BaSrSiO4 (P212121) by DFT-r2SCAN → Kurtz–Perry effective second-harmonic generation coefficient dKP 0.22 pm/V, d_max for E(2ω) ∥ E(ω) 0.30 pm/V, Miller's delta 0.020 pm/V